Simulation summary

Task: estimate the r²SCAN on r²SCAN+rVV10 geometries result for a surface Hf atom (bonded to 6 O, and to C of the adsorbate; 1.6 Å below the adsorbate-free surface's top heavy atom) beside intact adsorbed RuCp2 on hydroxylated m-HfO2(-111) slab with 2.3 singly coordinated and 2.3 bridge-bonded OH groups per nm² of surface (adsorbed at a surface density of 0.76 × 10¹⁴ per cm²).
Answer: Bader charge of Hf (ground state) 2.65 e